DFT results

transition-state theory on rev-vdW-DF2//r2SCAN+rVV10 (no better than guessing on published processes) predicts that the initial uptake of Mo(C6H6)2 after the inhibitor (dimethylamino)trimethylsilane (100 Pa; a layer with a one-molecule gap in each cell wherever it stays) on bare Mo(110) vs. a-SiO2 (4.1 OH/nm²) (partial pressure of the precursor: 10 Pa) (remark: this method missed its lab check on sticking probabilities; first steps on ideal surfaces, not a film's selectivity; one patch of a glass that a learned potential made; the slab has a lower form; this approach missed its lab check on selectivity; uptake on Mo(110) may be too high; uptake on SiO2 is rough) has a log10 of the uptake selectivity for Mo(110) over SiO2 (ratio of rates) at 150 °C of 23.1.